DFT results

formula  space group  case  method  remark  theoretical VBM–CBM gap [eV]  expt.
Y2FeIrGa4  Amm2  (010) surface, 8.4 Å film  DFT-r2SCAN  not the ground state  0.0  -
θ-Al$_{2}$Cu  I4/mcm, no. 140  -  DFT-HSE06  -  0.0  band gap = 0 eV (Al2Cu type, a metal, no gap)
MnAu$_{3}$ (0001)  P6$_{3}$/mmc, no. 194  d$_{slab}$ = 11.7 Å  PBEsol+DMFT  not the ground state  0.0  -
YCu2Si2  I4/mmm  -  DFT-HSE06  -  0.0  -
BaPdGe (001)  P2$_{1}$3, no. 198  d$_{slab}$ = 13.5 Å  DFT-HSE06  -  0.0  -
Ta2RuAl3  P63/mmc  (10-10) surface, 4.4 Å film  PBEsol+DMFT  -  0.0  -
Sc$_{2}$HfCu (110)  P4/mmm, no. 123  d$_{slab}$ = 8.9 Å  DFT-r2SCAN  -  0.0  -
FeCo$_{4}$Ge  -  (100) surface slab, roughly 15 angstroms thick, using the ordered phase's crystallographic axes, outermost cobalt atoms replaced by iridium  DFT-HSE06  -  0.0  -
KSr$_{2}$RuO$_{5}$ (100)  Immm, no. 71  d$_{slab}$ = 7.7 Å  HISS  not the ground state  3.1  -
IrNiSn$_{4}$ (101)  P4/mmm, no. 123  d$_{slab}$ = 7.2 Å  DFT-HSE06  -  0.0  -
ordered MnCl$_{0.5}$I$_{2.5}$  Amm2, no. 38  -  vdW-DF2  -  0.0  -
ordered Mg$_{0.5}$Zn$_{0.5}$F  R-3m, no. 166  -  DFT-r2SCAN  -  0.0  -
La$_{8}$Sb$_{3}$As$_{2}$S$_{3}$  C2/m, no. 12  -  r²SCAN+D3(BJ)-ATM  -  0.0  -
Co2Pt  I4/mmm  -  HISS  -  0.0  -
WMo8  I4/mmm  (101) surface, 8.9 Å film  HISS  -  0.0  -
LaNiCuSi$_{2}$ (100)  P4/nmm, no. 129  d$_{slab}$ = 4.1 Å  DFT-HSE06  -  0.0  -
aluminium nitride  -  -  DFT-HSE06  -  5.6  band gap = 6.28 eV (wurtzite, 300 K)
CsCl-type ScZn  -  -  DFT-PBEsol  -  0.0  -
Fr$_{2}$Ni$_{3}$Te$_{4}$  Fmmm, no. 69  -  DFT-r2SCAN  -  0.6  -
MgHfAs$_{2}$ (11-20)  R-3m, no. 166  d$_{slab}$ = 7.6 Å  HISS+SOC  -  1.0  -
Ti$_{4}$CrN$_{5}$  I4/mmm, no. 139  -  DFT-r2SCAN  not the ground state  0.0  -
YScN2  I41/amd  (001) surface, 13.9 Å film  DFT-HSE06  -  1.0  -
Sc$_{5}$Ir$_{4}$Ga (110)  P4/mmm, no. 123  d$_{slab}$ = 9.1 Å  DFT-HSE06  -  0.0  -
YCuSTe  P21/c  (010) surface, 3.7 Å film  DFT-HSE06  -  2.6  -